Calculated properties

Within DFT (LDA), a sheet of niobium(IV) telluride is found to have a work function of 5.22 eV. A sheet of TaTeSe (uniaxial strain εyy = +1.6%, y in-plane and ⊥ shortest lattice vector) was studied in DFT-PBEsol, where its work function equals 5.01 eV. Within DFT-r2SCAN, a sheet of ordered TiTe₁.₅S₀.₅ (in-plane strain: +1.5%, biaxial) is found to have a work function of 5.18 eV. A sheet of WTaS₂Te₂ was studied in vdW-DF-cx (remark: doubtful), where its work function equals 4.83 eV. Within DFT-PBE, a sheet of Cr₃CoS₄Br₄ (uniaxial ε = +1.2% along the shortest lattice translation) is found to have a work function of 5.76 eV. Within DFT-PBEsol, a sheet of WTiS₃Se (remark: doubtful) is found to have a work function of 6.02 eV. A sheet of HfNbSe₄ (uniaxial strain εyy = +0.5%, y in-plane and ⊥ shortest lattice vector) was studied in PBEsol+SOC, where its work function equals 5.02 eV. A sheet of Cl was studied in MS2, where its work function equals 6.32 eV.